{"compound": "I/Si(100), coverage 10.2 I nm⁻², adsorbed on the clean p(2×2) buckled-dimer reconstruction", "system": "reaction 1/2 I2(g) → I(surface), 1.18 nm^2 surface supercell", "method": "RPA@PBEsol//r2SCAN+rVV10", "remark": "r2SCAN+rVV10 missed its lab check on metals; a rebuilt layer, which a real surface needn't reach", "mean ΔE_rxn from zero up to this coverage [eV]": -1.20}
{"compound": "initially bare Ge(100), with buckled dimers (p(2×2)), after adsorbing 12.5 I per nm²", "system": "reaction HI(g) → I(surface) + 1/2 H2(g), 1.28 nm² cell", "method": "RPBE//r2SCAN+rVV10", "remark": "r2SCAN+rVV10 missed its lab check on metals; a lower structure may exist; a rebuilt layer, which a real surface needn't reach", "mean ΔE_rxn from zero up to this coverage [eV]": -0.52}